Calculated properties

With PBEsol on r2SCAN geometries, we obtain for vanadium incorporated on the Ti sublattice in TaTiN₂ (space group No. 141) (atomically ordered alloy) (remark: not checked against measurements) a solution energy (against bulk V and bulk Ti) of 1.76 eV. Calculations on K incorporated on the Ga sublattice in monoclinic gallium sesquioxide (charge +1, spin 3/2, on the Ga site with 4 O at a mean 1.84 Å, about C1 symmetry, nucleus: O with 2 Ga at 1.86 to 1.88 Å and 1 K at 2.31 Å, 3.84 Å from the atom with the most spin) with r2SCAN on HSE06 geometries (remark: a lower, rearranged state exists; the sign means little, as η is near 1) yield a quadrupole coupling eQVzz/h of ¹⁷O of 10.5 MHz. With optB88-vdW//rev-vdW-DF2, we obtain for cyclo-CH₂CH₂CH₂CH₂CH adsorbed on the Al/Ru-terminated RuAl(110) surface (remark: the same calculation in rev-vdW-DF2 missed its lab check) a formation energy (against CH4(g) and H2(g)) of 3.32 eV. Calculations on the gas-phase reaction of Ru(CO)₃ with GeH₄ giving the oxidative-addition product RuH(GeH₃)(CO)₃ with CCSD(T)//ωB97X-D3(BJ) (remark: the same calculation in ωB97M-V missed its lab check on transition metals' reaction enthalpies) yield a reaction enthalpy at 298 K of -165.1 kJ/mol. Calculations on HfO₂:Y (Pca2₁, 6.25% cation-site substitution, 1.56% of O sites vacant for charge balance) (biaxially strained (+1%) (001) film, single Hf₃₀Y₂O₆₃ SQS, coherent polarization reversal, O-crossing path through Pbcm (cation planes traversed)) with DFT (PBEsol) (remark: the same calculation in r2SCAN+rVV10 missed its lab check; real films switch at far lower fields) yield an intrinsic coercive field from the path's steepest slope (forward) of 18.2 MV/cm and an intrinsic coercive field from the path's steepest slope (backward) of 18.0 MV/cm. With ωB97M-V/SMD//B3LYP-D4 with no outer waters, we obtain for [Cu(C₃H₄N₂)₃]⁺(aq) (trigonal planar, singlet, ligand bound by 3 ring N, protonated at ring N ×3; ligand, in any protonation state: imidazole) an intrinsic atomic orbital charge on Cu of 0.71 e, a mean intrinsic atomic orbital charge per imidazole ligand of 0.10 e and an intrinsic atomic orbital charge on the most positive H of 0.372 e. Calculations on gaseous SiCl2(OiPr) (name: dichloro(isopropoxo)silicon) with G0W0@ωB97X-D3(BJ)//ωB97X-D3(BJ) (remark: not checked against measurements) yield a binding energy of occupied level 1 (counted from the highest, with levels of like energy grouped) of 8.8 eV, a binding energy of occupied level 2 (counted from the highest, with levels of like energy grouped) of 11.5 eV, a binding energy of occupied level 3 (counted from the highest, with levels of like energy grouped) of 11.8 eV, a binding energy of occupied level 4 (counted from the highest, with levels of like energy grouped) of 11.9 eV, a binding energy of occupied level 5 (counted from the highest, with levels of like energy grouped) of 12.2 eV and a binding energy of occupied level 6 (counted from the highest, with levels of like energy grouped) of 12.5 eV. With LAK on r2SCAN geometries, we obtain for wurtzite CdSe (P63mc) with Cl on 6.25% of the Se sites (1.1×10²¹ cm⁻³) (periodic array of neutral dopants, at the undoped r2SCAN+rVV10 lattice, no spin-orbit coupling) (remark: the same calculation in HSE06 missed its lab check) a computed change in the band gap (undoped host with as many electrons in jellium) of -0.008 eV, a rise of the absorption edge (undoped host with as many electrons in jellium) of 1.495 eV, an optical effective mass (undoped host with as many electrons in jellium) of 0.472 m_e and a unscreened plasma energy (undoped host with as many electrons in jellium) of 1.79 eV. Calculations on an In atom (bonded to 5 O; to 6 O without the defect; 3.59 Å from the defect) at an O vacancy with one H 2.3 Å away (charge -1; as H on metal; the missing O was bonded to 4 In; the metals nearest to the vacant site are Ga at 1.6 Å, In at 2.2 Å, In at 2.3 Å, In at 2.6 Å and In at 3.7 Å) in amorphous indium gallium oxide with an atomic In:Ga ratio of 3:1 with r2SCAN meta-GGA (remark: such values missed their lab check, which had only other elements; a learned potential made the glass; it may ionize in a larger cell; metals trap two of the electrons, and in HSE06 such forms are almost never as stable as charge +1) yield a quadrupole coupling C_Q of ¹¹⁵In of 334 MHz and a field-gradient asymmetry η of 0.88. With DFT (PBEsol), we obtain for antipolar Pbca-ZrO₂ with 12.5% of the host cations replaced by lanthanum and 3.12% of the oxygen sites left vacant to compensate (in-plane lattice fixed to the polar phase's (001) plane at +2% biaxial strain, most stable orientation of this phase, one Zr₂₈La₄O₆₂ special quasirandom structure) (remark: not checked against measurements) a shortest edge of the pseudocubic cell of 5.057 Å, a middle edge of the pseudocubic cell of 5.230 Å and a longest edge of the pseudocubic cell of 5.362 Å. With harmonic transition-state theory on r2SCAN+rVV10//rev-vdW-DF2, we obtain for the loss of one O atom from adsorbed MoOCl₄ to the Mo(321) surface, leaving MoCl₄* and O*, at a NH precoverage of 10.8 per nm² (surface cell area 1.11 nm²) (remark: the same calculation in rev-vdW-DF2 missed its lab check on clean surfaces' barriers; the layer rearranges into a higher form than its reference, and a lower one may exist; only an estimate, as no saddle converged; may be too fast, as any rise to the separated fragments isn't counted) a log10 of the reaction probability per collision from the gas (300 °C, if the layer doesn't block it) of 0.0. Calculations on one impact of a neutral 25 eV C atom on bare Si(100)-p(2×2) surface with asymmetric dimers (perpendicular incidence, nominal impact point 0.1 Å from the topmost Si, incidence axis 0.10 Å from Si in the top layer and 1.82 Å from Si 1.4 Å below that layer, T_s = 0 K) with r2SCAN molecular dynamics (remark: not checked against measurements; not converged with the k-mesh; one trajectory, not a mean) yield a number of the slab's bonds left broken (between the atoms that remain, after relaxing) of 2 and a number of new bonds in the slab (between the atoms that remain, after relaxing) of 8.